HfAs in Cmcm, (010) facet, 9.7 Å thick layer | HSE12s | electronic density of states near the Fermi level (within about 0.2 eV) 0.492 states/eV per atom
IrPt<sub>8</sub> in I4/mmm, (001) facet, 5.8 Å thick layer | PBEsol | electronic density of states near the Fermi level (within about 0.2 eV) 1.674 states/eV per atom
Mn<sub>2</sub>Fe<sub>5</sub> in P-1, (100) facet, 8.7 Å thick layer | GAM | electronic density of states near the Fermi level (within about 0.2 eV) 1.003 states/eV per atom | DOS spin polarization near E<sub>F</sub> -70.40 % | largest atomic spin magnetic moment 3.965 μB
V<sub>8</sub>Mo in I4/mmm, (100) facet, 4.5 Å thick layer | HSE06 | electronic density of states near the Fermi level (within about 0.2 eV) 0.655 states/eV per atom
ZrTiAg in P4/nmm | r2SCAN | electronic density of states near the Fermi level (within about 0.2 eV) 0.767 states/eV per atom
Ru<sub>2</sub>IrCo<sub>4</sub> in R3m, (11-20) facet, 5.2 Å thick layer | vdW-DF-C09 | electronic density of states near the Fermi level (within about 0.2 eV) 1.460 states/eV per atom | DOS spin polarization near E<sub>F</sub> -15.12 % | largest atomic spin magnetic moment 1.761 μB
MoRuNi, (010) film, slab thickness of about 8 Å, indexed in the ordered cell, Ni atoms nearest the surface replaced with Ir | LDA | electronic density of states near the Fermi level (within about 0.2 eV) 1.095 states/eV per atom
ScRu<sub>2</sub>P<sub>2</sub> in I4/mmm, (100) facet, 4.0 Å thick layer | PBEsol | electronic density of states near the Fermi level (within about 0.2 eV) 0.814 states/eV per atom
Y<sub>8</sub>Ag<sub>2</sub>Ga, (100) film, slab thickness of about 8 Å, indexed in the ordered cell, Ag atoms nearest the surface replaced with Cd | LDA | electronic density of states near the Fermi level (within about 0.2 eV) 1.332 states/eV per atom
Ti<sub>4</sub>C<sub>2</sub>SSe in P-6m2, (11-20) facet, 4.8 Å thick layer | r2SCAN+D3(BJ)-ATM (remark: doubtful) | electronic density of states near the Fermi level (within about 0.2 eV) 0.381 states/eV per atom
Ba2InO4 in I4/mmm, (001) surface, 6.6 Å film | r2SCAN | electronic density of states near the Fermi level (within about 0.2 eV) 1.215 states/eV per atom
Pd<sub>2</sub>SnSe<sub>3</sub> in P-3m1, (0001) facet, 10.0 Å thick layer | PBEsol | electronic density of states near the Fermi level (within about 0.2 eV) 0.609 states/eV per atom
Nb<sub>4</sub>W<sub>3</sub> in Cm | r2SCAN+SOC | electronic density of states near the Fermi level (within about 0.2 eV) 0.749 states/eV per atom
Co<sub>5</sub>Pt<sub>4</sub>Ni<sub>4</sub> in I4/m, (110) facet, 13.0 Å thick layer | r2SCAN | electronic density of states near the Fermi level (within about 0.2 eV) 0.912 states/eV per atom | DOS spin polarization near E<sub>F</sub> -70.13 % | largest atomic spin magnetic moment 2.131 μB
TiTaAl<sub>2</sub>C<sub>4</sub> in C2/m | PBEsol | electronic density of states near the Fermi level (within about 0.2 eV) 0.329 states/eV per atom
MgHfPtZn in F-43m, (110) facet, 9.1 Å thick layer | HSE06 | electronic density of states near the Fermi level (within about 0.2 eV) 0.407 states/eV per atom